| formula | functional | shortest bond from adsorbate Ru to surface Si [Å] | shortest bond from adsorbate Ru to surface Ru [Å] | shortest bond from adsorbate C to surface Ru [Å] | longest C-C bond length within the adsorbate [Å] | longest Ru-C bond length within the adsorbate [Å] | longest C-O bond length within the adsorbate [Å] |
|---|---|---|---|---|---|---|---|
| Ru(cyclo[CH2CHCHCHCHCH])(CO)3 adsorbed on Ru/Si-terminated CsCl-type RuSi(110) | rev-vdW-DF2 | 2.29 | 2.80 | 1.96 | 1.54 | 2.25 | 1.18 |